First-principles data

Ga dangling bond (backed by three N) with Si in place of the Ga near the interface of Al2O3 on Al0.25Ga0.75N(0001), 0.8 Å into the Al0.25Ga0.75N from interface 1, the Ga face, (0001), of Al0.25Ga0.75N against Al2O3 by DFT (r2SCAN) (remark: one site in one model; the same calculation in HSE06 missed its lab check) → transition level above valence band of Al0.25Ga0.75N (+1/0) 2.16 eV